Computed values

1. Sn3SeS5 in R3: SCAN+rVV10 V/N 23.7 A^3/atom
2. Sc2SiGe in Amm2, +3.38% [010]/[001] shear strain: N12-SX near-Fermi-level density of states (DOS, window half-width ≈ 0.2 eV) 0.373 states/eV per atom, Fermi-surface average of vF 6.147 10⁵ m/s
3. ScTiMo4 in F-43m: DFT (PBEsol) incompressibility 190 GPa
4. InAlTe2 in I4/mcm: DFT (PBEsol) ΔHf -0.35 eV atom⁻¹